DFT results

According to LC-ωPBE-D3(BJ)/SMD//B3LYP-D4, the rupture of the Si–N bond of Si(NH<sub>2</sub>)<sub>2</sub>F-NHSiH<sub>3</sub> (a model cluster for silicon nitride) by a water molecule with the aid of ethane-1,2-diamine in aqueous solution (1 M etchant, 3 more waters treated explicitly, associative channel) (remark: this method missed its lab check) has a ΔG(INT3, adduct) vs. separated reactants at 25 °C of 12.4 kJ/mol and a ΔG(separated reactants → product complex) at 25 °C of -38.7 kJ/mol.

At the r2SCAN+rVV10 level, a neutral C atom on N's site in H-covered GaN(0001) surface (θ_H = 0.75 ML, cell area 1.05 nm²) (remark: the polar slab has an unscreened field) shows a Bader charge of the C atom (in the second atomic layer) of -1.40 e, a Bader charge of the C atom (in the fourth atomic layer) of -1.53 e and a Bader charge of the C atom (in the sixth atomic layer) of -1.50 e.

According to r2SCAN+rVV10//rev-vdW-DF2, Ru(0001): cyclo[C(CH<sub>2</sub>CH<sub>3</sub>)CH<sub>2</sub>CH<sub>2</sub>CHCHCH]* → cyclo[C(CH<sub>2</sub>CH<sub>3</sub>)CH<sub>2</sub>CHCHCHCH]* + H* (remark: not checked against measurements) has a reaction energy with each species adsorbed separately of -0.85 eV.

According to HSE06, hydrogen interstitial near the interface of nitrided SiO<sub>2</sub> on polar 4H-SiC surfaces (4.9 Å into the 4H-SiC from interface 1, the Si face, (0001), of 4H-SiC against nitrided SiO2, bonded to 1 C + 1 Si at charge +1, bonded to 4 Si at charge -1) (remark: one site in one model; its depth differs with its charge; this method missed its lab check; includes rebonding) has an offset ΔQ of the potential energy minima in the configuration coordinate diagram, +1/-1 of 4.5 amu^½ Å.